crystal & space group & theory & remark & lowest optical-branch frequency at the BZ center (negative for an imaginary mode) [cm^-1] \\
\hline
monoclinic AlInSe$_{2}$ & C2/c & MACE-MPA-0 (machine-learned potential) & - & 31.43 \\
tetragonal BiMg$_{4}$Pd$_{5}$ & P4/mmm & DFT (PBEsol) & - & 46.25 \\
KHI2 & I4/mcm & DFT-LDA & - & 24.72 \\
trigonal AgCu$_{3}$Ti$_{2}$ & P3m1 & MACE-MPA-0 (machine-learned potential) & - & 44.56 \\
monoclinic GeO$_{8}$Sc$_{4}$ & C2/m & SevenNet-l3i5+D3(BJ) (machine-learned potential) & - & 94.70 \\
orthorhombic AlB$_{2}$CoMn & Amm2 & SevenNet-l3i5 (machine-learned potential) & - & 179.2 \\
cubic Ca$_{8}$N$_{4}$P & F$\bar{4}$3m & PET-OMat-S (machine-learned potential) & - & -54.40 \\
ScPd2Sn & P63/mmc & DFT (PBEsol) & - & 55.43 \\
rhombohedral BiC$_{3}$Ti$_{4}$ & R$\bar{3}$m & MACE-MPA-0 (machine-learned potential) & - & 68.69 \\
hexagonal Co$_{3}$La$_{3}$Sb & P6$_{3}$/m & r2SCAN meta-GGA & doubtful & -234.3 \\
rhombohedral Mg$_{2}$S$_{2}$Te$_{3}$Zn$_{3}$ & R3m & DFT (PBEsol) & - & 24.86 \\
tetragonal BCCoZr & P4/nmm & SevenNet-0 (machine-learned potential) & - & 94.94 \\
tetragonal BiOS & I4/mmm & MACE-MPA-0 (machine-learned potential) & - & 59.71 \\
tetragonal Cu$_{2}$LaP$_{2}$ & P4/nmm & PET-MAD-S 1.6 (machine-learned potential) & - & 53.37 \\
Ta5NbW6 & Immm & DFT (PBEsol) & - & 118.9 \\
cubic AlMgPdPt & F$\bar{4}$3m & EAM (force field) & - & 104.5 \\
tetragonal CaMgP & I4/mmm & DFT (PBEsol) & - & 140.1 \\
GdPd2Si & Pnma & r2SCAN meta-GGA & - & 49.54 \\
cubic AgAuScY & F$\bar{4}$3m & PET-MAD-S 1.6 (machine-learned potential) & - & 55.55 \\
trigonal AlAs$_{3}$Ga$_{2}$ & P31m & DFT (PBEsol) & - & 57.84 \\
Hf2CoGe2 & P4/mbm & MACE-MPA-0 (machine-learned potential) & - & 45.94 \\
monoclinic Al$_{2}$In$_{3}$P$_{5}$ & C2/m & DFT (PBEsol) & - & 66.60 \\
Pd3Ag2Sn & P2/m & DFT (PBEsol) & - & 42.80 \\
Mn2Ga3 & P4/m & MACE-MPA-0 (machine-learned potential) & - & 97.33 \\
BaIn2Ir4Sn4 & I-42m & DFT (PBEsol) & - & 59.29 \\
Ni2CuAl4 & R-3m & DFT (PBEsol) & - & 124.7 \\
hexagonal Fe$_{6}$Ge$_{2}$P & P$\bar{6}$2m & DFT (PBEsol) & - & 67.17 \\
tetragonal IrPt$_{8}$ & I4/mmm & PET-MAD-S 1.6 (machine-learned potential) & - & 85.31 \\
trigonal FeIr$_{2}$ & P$\bar{3}$m1 & DFT (PBEsol) & - & 90.31 \\
monoclinic Ba$_{3}$In$_{2}$Pd$_{7}$ & C2/m & DFT (PBEsol) & doubtful: it relaxed to a cell whose proportions differ from the given one's by over 8% & 36.63 \\
tetragonal Hg$_{3}$STe$_{2}$ & I$\bar{4}$m2 & PET-OMat-S (machine-learned potential) & - & 16.44 \\
triclinic ClCuI & P$\bar{1}$ & DFT (PBEsol) & - & 38.21 \\